Formula & Symmetry & Case & expt. & Theory & Remark & Result \\
\hline
rhombohedral PtAg & R-3m & under 7.5 GPa pressure & - & OFR2 & - & density of states within about 0.2 eV of the Fermi level 0.652 states/eV per atom; mean Fermi velocity 5.510 10⁵ m/s \\
monoclinic AgNbS3 & P21/m & - & - & rev-vdW-DF2 & - & density of states within about 0.2 eV of the Fermi level 0.122 states/eV per atom \\
orthorhombic Ir7Pt & Fmm2 & uniaxial [001] strain of +3% & - & DFT (PBEsol) & - & density of states within about 0.2 eV of the Fermi level 1.323 states/eV per atom; energy relative to the unstrained cell 17.75 meV/atom; uniaxial stress, positive in tension 12.60 GPa \\
tetragonal UAsTe & P4/nmm & (001)-plane biaxial strain: +4.5%, cell clamped out of plane & unstrained UAsTe (I4/mmm): ordered moment 1.29 μB (for U, neutron diffraction) & DFT (r2SCAN) & - & density of states within about 0.2 eV of the Fermi level 1.152 states/eV per atom; spin polarisation near the Fermi level 83.09 %; largest spin moment on one atom 2.496 μB; energy relative to the unstrained cell 51.10 meV/atom; mean in-plane stress, positive in tension 6.255 GPa \\
orthorhombic TiBrI2 & Ama2 & uniaxial [010] strain of +3% & - & vdW-DF-cx & doubtful: the k-mesh, or the interpolation on it, may be too coarse & density of states within about 0.2 eV of the Fermi level 1.200 states/eV per atom; spin polarisation near the Fermi level 83.75 %; largest spin moment on one atom 0.452 μB \\
tetragonal Ba2ScBiN6 & P4/mmm & uniaxial [110] strain of +2.4% & - & hybrid DFT (HSE06) & - & density of states within about 0.2 eV of the Fermi level 0.785 states/eV per atom; energy relative to the unstrained cell -2.351 meV/atom; uniaxial stress, positive in tension -1.604 GPa \\
monoclinic MnAu3Ga & P21/m & AFM stacking of FM (010) layers & - & hybrid DFT (HSE06) & - & density of states within about 0.2 eV of the Fermi level 0.236 states/eV per atom; largest spin moment on one atom 4.512 μB; energy relative to the ferromagnetic start 5.44 meV per Mn atom \\
tetragonal Sc5Rh4Cu & P4/mmm & - & - & DFT (LDA) & - & density of states within about 0.2 eV of the Fermi level 0.440 states/eV per atom \\